Simulation summary

compound & symmetry & system & theory & remark & result \\
\hline
H adatom on Cp-covered Rh(111) (1.9 Cp nm⁻²) & - & supercell area of 1.57 nm² & RPBE//rev-vdW-DF2 & the same calculation in rev-vdW-DF2 missed its lab check on clean surfaces; the clean surface's cell may differ in width & shift in adsorption energy vs. the clean surface (positive if weaker) 0.03 eV \\
the reaction CH2C(C)CH2* + O* → CH2C(C)CH* + OH* on Ru(0001) & - & - & harmonic transition-state theory on optB88-vdW//rev-vdW-DF2 & the same calculation in rev-vdW-DF2 missed its lab check on barriers & log10 of the forward rate constant in site⁻¹ s⁻¹ at 200 °C and unit coverages -4.2; log10 of the forward rate constant in site⁻¹ s⁻¹ at 300 °C and unit coverages -1.2; log10 of the forward rate constant in site⁻¹ s⁻¹ at 400 °C and unit coverages 1.0; common logarithm of the rate constant of the back reaction in s⁻¹ per site, at 300 °C and unit coverages 5.9 \\
amorphous ZrO2 film on amorphous Al2O3 & - & Al atom (bonded to 4 O at 1.82 to 2.05 Å; 1.8 Å from the defect's centre; 0.1 Å into the amorphous Al2O3 from the interface) at an O vacancy (charge 0; 0.6 Å into the amorphous ZrO2 from the interface) in a stack & HSE06 & one small model of the interface & ground-state intrinsic atomic orbital charge q_IAO of Al 0.95 e \\
amorphous SiO2 between TiN(001) electrodes with 1.7 more O per nm² & - & O atom (bonded to 2 Si at 1.64 to 1.68 Å and 1 Ti at 2.49 Å; 2.4 Å into the amorphous SiO2 from the electrode's outer plane) in a stack & PBEsol ΔSCF on r2SCAN geometries & atoms' shifts narrowly missed their lab check; one small model of the interface; the shift's zero is unsure by a few tenths of an eV & O 1s BE shift (reference: mean peak position in amorphous SiO2, 3–5.5 Å from the metal) 0.66 eV; initial-state O 1s binding-energy shift, referenced to the average in the a-SiO2 at 3–5.5 Å from the metal 0.91 eV; final-state (relaxation) component of the O 1s chemical shift referenced to the mean peak position in amorphous SiO2 at 3 to 5.5 Å from the metal -0.25 eV \\
hydrogenated amorphous silicon carbide (SiC:H) with 42% H (modelled as Si40C44H60) & - & one HCl molecule, at one cell's bottleneck, in a ring of 9 Si and 9 C atoms, centred 1.59 Å from the nearest atom of the undisturbed glass, closest contact H to H 1.17 Å & r2SCAN+rVV10 & not checked against measurements; the glass is a bond-switching model; for the intact gas, which may also react with the glass; a lower path may be missing & permeation barrier (highest point on the lowest-barrier path through the glass, relative to the free gas) 2.66 eV; energy barrier for diffusion along the easiest path through the glass (highest point minus lowest-energy site) 2.86 eV; ΔE_ZPE for the barrier to permeation 0.07 eV \\
the gas-phase ion-pair formation e⁻ + SiCl2I2 → SiClI2⁺ + Cl⁻ + e⁻ & - & - & CCSD(T)//ωB97X-D3(BJ) & not checked against measurements & thermochemical reaction threshold ΔE(0 K) 8.24 eV \\
MgCu2-type SrAl2 & Fd-3m & r2SCAN structure & r2SCAN + Boltzmann transport with a constant mean free path & this method missed its lab check & low-field Hall coefficient R0 at T = 295 K 4.03 ×10⁻¹⁰ m³/C \\
CH3CH(CH)CH3(ads) on CoAl(110) with Al/Co termination & - & - & rev-vdW-DF2 & this method missed its lab check; some starts fell apart, so it may be short-lived & ΔE_form (ref. CH4(g) and H2(g)) 2.24 eV \\
α-cristobalite SiO2(101) slab with single (Q3) silanols at a coverage of 4.9 nm⁻² & - & Hf atom (in C12H30HfN3; bonded to 3 N, and to 2 O of the surface) of the adsorbed product of the step O-H* + Hf(NEt2)4 → O-Hf(NEt2)3* + HNEt2, adsorption density 0.61 nm⁻² & r2SCAN ΔSCF on r2SCAN+rVV10 geometries & not checked against measurements; the product may have lower forms; less sure for a transition metal in a compound & core-level Hf 4f7/2 binding-energy shift (relative to Hf bonded to 4 N in gaseous Hf(NEt2)4) 0.82 eV; initial-state part of the Hf 4f7/2 shift (relative to Hf bonded to 4 N in gaseous Hf(NEt2)4) 1.23 eV; final-state (screening) part of the Hf 4f7/2 shift (relative to Hf bonded to 4 N in gaseous Hf(NEt2)4) -0.41 eV \\
initially bare W(110), then modified (added H: 28.3 per nm²) & - & recoil ejection of H from the surface, kick along the outward normal to the H atom, which has 1 H-W bond to the surface and is outermost, 0.85 nm² cell at 0 K & r2SCAN molecular dynamics & this method missed its lab check on differences between elements' cohesive energies; from the kinematics of one elastic head-on hit from behind, so not a sputtering threshold & E_min for He ions to deliver the threshold recoil 3.88 eV; E_min for Ne ions to deliver the threshold recoil 13.8 eV; E_min for Ar ions to deliver the threshold recoil 26.0 eV; E_min for Kr ions to deliver the threshold recoil 53.1 eV; E_min for Xe ions to deliver the threshold recoil 82.5 eV; electron beam energy at the knock-on threshold 1.15 keV \\
magnesia & Fm-3m & Ga-for-Mg substitution, charge +1, atom: Mg with 6 O at 2.08 to 2.20 Å, 4.2 Å from the defect & r2SCAN & - & ground-state Bader charge of Mg 1.68 e; shift in the QTAIM atomic charge of Mg from its value in the defect-free crystal 0.01 e \\
the gas-phase abstraction ZnCl2 + SiH3 → ZnCl + SiH3Cl & - & - & ωB97M-V//ωB97X-D3(BJ) & - & enthalpy of reaction at 298 K -33.6 kJ mol⁻¹; ΔG_rxn (100 °C, 1 bar) -35.2 kJ mol⁻¹; ΔG_rxn (200 °C, 1 bar) -35.8 kJ mol⁻¹; ΔG_rxn (300 °C, 1 bar) -36.3 kJ mol⁻¹; ΔG_rxn (400 °C, 1 bar) -36.8 kJ mol⁻¹ \\
silicon nitride & - & recoil event initiated on the nitrogen sublattice, β-Si3N4, 182-atom supercell, T = 0 K, single 20.6 eV recoil event, site not on a 3-fold axis, coordinated by 3 Si, initial velocity ≈3° from [0001] and 34° from the vector to a bonded atom, N lying 2.9 Å along and 0.1 Å off the recoil line & r2SCAN molecular dynamics & - & displacement of the primary knock-on atom from its lattice site at 2.73 fs 0.45 Å; displacement of the primary knock-on atom from its lattice site at 3.47 fs 0.55 Å; displacement of the primary knock-on atom from its lattice site at 5.14 fs 0.77 Å; displacement of the primary knock-on atom from its lattice site at 8.11 fs 1.05 Å; displacement of the primary knock-on atom from its lattice site at 12.48 fs 1.40 Å; displacement of the primary knock-on atom from its lattice site at 18.94 fs 1.76 Å \\
freestanding ZrO2 membrane with (100) faces and 6 cation layers, derived from the centrosymmetric Pbcn polymorph & - & Miller indices referred to a 5.0 × 5.6 × 5.2 Å cell, under +3% biaxial strain, clean surfaces & r2SCAN+rVV10 & not checked against measurements & bulk in-plane stress parallel to the 5.34 Å cell axis at the film's strain (negative if compressive) 4.26 GPa; bulk stress σyy at the same strain (y in-plane and perpendicular to the 5.34 Å cell edge, tension positive) 1.57 GPa; absolute value of the bulk shear stress τxy at the film's strain (x along the 5.34 Å lattice vector, z along the film normal) 0.00 GPa \\
O-site vacancy in amorphous quaternary In–Ga–Zn–O, In:Ga:Zn = 1:3:2 & - & structure 8, 168 atoms per cell & DD-PBE0 & a learned potential made the glass; not checked against measurements & Em (long-range, from the deepest site), q = +2 1.67 eV \\
isolated neutral Li–Sb atom pair & - & head-on impact, CM-frame energies, lowest electronic state obtained & scalar-relativistic Hartree-Fock & not checked against measurements & internuclear separation at closest approach for E = 1 eV 1.998 Å; internuclear separation at closest approach for E = 3 eV 1.761 Å; internuclear separation at closest approach for E = 10 eV 1.399 Å; internuclear separation at closest approach for E = 30 eV 1.054 Å; internuclear separation at closest approach for E = 100 eV 0.768 Å; internuclear separation at closest approach for E = 300 eV 0.537 Å \\